Simulation summary

With r2SCAN, we obtain for iridium-site germanium (Ge_Ir) in IrAl (Pm-3m, #221) a Bader charge on Ge of -0.84 e, a Ge magnetic moment of 0 μ_B, an Ω_rel of 4.9 Å^3, a minimum Ge-Al distance of 2.62 Å and a minimum Ge-Ir distance of 3.00 Å.
Calculations on an oxygen divacancy (v_O–v_O) in hexagonal GeO2 (charge +2, atom: Ge with 2 O at 1.80 to 1.83 Å, 1.3 Å from the defect) with r2SCAN (remark: the vacancy's electrons may be shared out unevenly) yield a ground-state q_Bader(Ge) of 1.38 e and a defect-induced change in the Bader charge on germanium of -1.14 e.